First-principles data

According to G0W0 with spin-orbit coupling, Ag2CdSnTe2Se2 (C2, no. 5) has a calculated band gap of 0.37 eV.

At the r2SCAN+rVV10 level, BaZnVF7 (P21/c, no. 14) shows a shear modulus of 32 GPa and a Young's modulus of 83 GPa.

According to r2SCAN+rVV10, the (100) surface of CsEuAsS3 (P21/c) has a surface energy of 0.29 J/m2.

According to r2SCAN+rVV10, 2H delafossite silver cobalt oxide has a volume of 10.8 Å³/atom.

According to r2SCAN meta-GGA, Hf3CuGa3 (C2/m, no. 12) (face: (2 0 -1)) has a surface energy of the lowest termination of (20−1) of 1.66 J/m².

According to r2SCAN meta-GGA, ScTi7Ta8C16 (P-1, no. 2) has a shear modulus of 221 GPa and a Young's modulus of 528 GPa.

According to r2SCAN meta-GGA, ScZr3Co2 (Fd-3m, no. 227) has a volume of 18.5 Å³/atom.

At the r2SCAN+rVV10 level, ordered Ba0.2Sr0.8O (C2/m, no. 12) shows a density of 5.31 g/cm³, an energy above competing phases of 17 meV/atom and a cohesive energy of 5.41 eV/atom.

According to r2SCAN meta-GGA, inverse Heusler Fe2CoSi(111) has a surface energy of 2.56 J/m2.

According to r2SCAN meta-GGA, SrCo2Ge2 (I4/mmm, no. 139) has a bulk modulus of 71 GPa.

According to r2SCAN meta-GGA, the (21-34) surface of Sr3MoO6 (R-3) has an ionization energy of 4.02 eV.

According to HSE06+D3, NbTe16Se7O56 (Cm, no. 8) has a formation energy of -0.88 eV/atom.

At the r2SCAN meta-GGA level, Y2AgGa(211) (Fm-3m, no. 225) shows a work function of 3.33 eV.

According to r2SCAN meta-GGA, HfWTc2(331) (Fm-3m, no. 225) has a surface energy of 3.16 J/m2.

At the HSE06 hybrid DFT level, GeO (germanium(II) oxide) (P212121, no. 19) shows a calculated band gap of 1.67 eV.

At the SCAN level, polar orthorhombic zirconium oxide shows a net magnetic moment of 0.00 μB/atom.

According to r2SCAN+rVV10, scheelite-type LiBiF4 has a density of 6.31 g/cm³, an energy above competing phases of 11 meV/atom and a cohesive energy of 4.12 eV/atom.

According to r2SCAN meta-GGA, Cu2ZnGeTe3S (Cm, no. 8) has a bulk modulus of 59 GPa.

At the r2SCAN meta-GGA level, Ra3Ir2O9 (R-3c) shows a shear modulus of 31 GPa and a Young's modulus of 81 GPa.

According to r2SCAN meta-GGA, YRuB2 (Pnma, no. 62) has a density of 7.06 g/cm³, an energy above competing phases of 2 meV/atom, a cohesive energy of 6.35 eV/atom and a states at Fermi level of 0.63 per eV per atom.

According to r2SCAN meta-GGA, SrHfN2 (P4/nmm) has a volume of 16.7 Å³/atom.

At the r2SCAN meta-GGA level, interstitial Al in Hf5O2N5 (C2/m) shows a binding energy of one added Al atom of -4.50 eV, a voltage for one added Al atom of -1.50 V, a volume that one added Al atom takes up of 13.7 Å³ and a change of the cell's net moment with one Al atom added of 0.00 μB.

According to r2SCAN+rVV10, La2O2Se (P-3m1) has a density of 6.27 g/cm³, an energy above competing phases of -113 meV/atom and a cohesive energy of 6.80 eV/atom.

At the r2SCAN meta-GGA level, ThNi (Pnma, no. 62) shows a bulk modulus of 83 GPa.